monoclinic Ru$_{2}$SiO$_{7}$ (P2) | r2SCAN+rVV10 | theoretical density: 4.87 g/cm3 | decomposition energy (negative if stable): 27 meV per atom | atomisation energy per atom: 5.46 eV/atom